First-principles data

Boltzmann equation in r2SCAN, with Co's mass set to 27 gives spinel MgCo2O4 (temperature: 300, mass of: Co, mass: 27.0) a coherence fraction κC/(κP + κC) at 300 K from r2SCAN BTE calculations with one element's mass modified of 2.18 %, a relative weight of four-phonon processes in the scattering of heat-conducting phonons at 300 K after changing the mass of one atomic species (r2SCAN Boltzmann transport) of 2.0 %, a phonon mean free path at 50% cumulative lattice thermal conductivity at 300 K (BTE, r2SCAN, one element's mass changed) of 137.2 nm, a κph,a (300 K, r2SCAN BTE, modified mass for one atomic species) of 60.72 W m⁻¹ K⁻¹, a b-axis lattice thermal conductivity at 300 K (BTE, r2SCAN) with the atomic mass of one element changed of 60.72 W m⁻¹ K⁻¹ and a κph ∥ c (300 K, phonon BTE, DFT-r2SCAN, modified mass for one element) of 60.72 W m⁻¹ K⁻¹.
Boltzmann equation in r2SCAN+rVV10, with Mg's mass set to 60 predicts that pyrite-type MgTe2 [Pa-3] (temperature: 300, mass of: Mg, mass: 60.0) has a coherence fraction κC/(κP + κC) at 300 K from r2SCAN BTE calculations with one element's mass modified of 4.00 %, a relative weight of four-phonon processes in the scattering of heat-conducting phonons at 300 K after changing the mass of one atomic species (r2SCAN Boltzmann transport) of 6.9 %, a phonon mean free path at 50% cumulative lattice thermal conductivity at 300 K (BTE, r2SCAN, one element's mass changed) of 42.2 nm, a κph,a (300 K, r2SCAN BTE, modified mass for one atomic species) of 2.79 W m⁻¹ K⁻¹, a b-axis lattice thermal conductivity at 300 K (BTE, r2SCAN) with the atomic mass of one element changed of 2.79 W m⁻¹ K⁻¹ and a κph ∥ c (300 K, phonon BTE, DFT-r2SCAN, modified mass for one element) of 2.79 W m⁻¹ K⁻¹.
Boltzmann equation in r2SCAN+rVV10, with Al's mass set to 9 gives BeAlAsPo [R3m] (temperature: 300, mass of: Al, mass: 9.0) a coherence fraction κC/(κP + κC) at 300 K from r2SCAN BTE calculations with one element's mass modified of 0.00 %, a relative weight of four-phonon processes in the scattering of heat-conducting phonons at 300 K after changing the mass of one atomic species (r2SCAN Boltzmann transport) of 10.0 %, a phonon mean free path at 50% cumulative lattice thermal conductivity at 300 K (BTE, r2SCAN, one element's mass changed) of 173.4 nm, a κph,a (300 K, r2SCAN BTE, modified mass for one atomic species) of 59.48 W m⁻¹ K⁻¹, a b-axis lattice thermal conductivity at 300 K (BTE, r2SCAN) with the atomic mass of one element changed of 59.48 W m⁻¹ K⁻¹ and a κph ∥ c (300 K, phonon BTE, DFT-r2SCAN, modified mass for one element) of 34.84 W m⁻¹ K⁻¹.
Boltzmann equation in r2SCAN, with Al's mass set to 45 gives Al2Si2O7 [C2/c] (temperature: 300, mass of: Al, mass: 45.0) a coherence fraction κC/(κP + κC) at 300 K from r2SCAN BTE calculations with one element's mass modified of 2.27 %, a relative weight of four-phonon processes in the scattering of heat-conducting phonons at 300 K after changing the mass of one atomic species (r2SCAN Boltzmann transport) of 8.0 %, a phonon mean free path at 50% cumulative lattice thermal conductivity at 300 K (BTE, r2SCAN, one element's mass changed) of 136.8 nm, a κph,a (300 K, r2SCAN BTE, modified mass for one atomic species) of 18.82 W m⁻¹ K⁻¹, a b-axis lattice thermal conductivity at 300 K (BTE, r2SCAN) with the atomic mass of one element changed of 19.14 W m⁻¹ K⁻¹ and a κph ∥ c (300 K, phonon BTE, DFT-r2SCAN, modified mass for one element) of 20.55 W m⁻¹ K⁻¹.